DFT results

ordered Mg<sub>0.5</sub>Hg<sub>0.25</sub>Zn<sub>0.25</sub>S in I-42m, #121, (102) surface plane, Mg<sub>2</sub>HgZnS<sub>4</sub> termination above Mg<sub>2</sub>HgZnS<sub>4</sub> / r2SCAN / Δz of surface S (positive away from the slab center): 0.12 angstrom / Δz of surface Zn (positive away from the slab center): -0.46 angstrom / Δz of surface Mg (positive away from the slab center): -0.40 angstrom / Δz of surface Hg (positive away from the slab center): -0.44 angstrom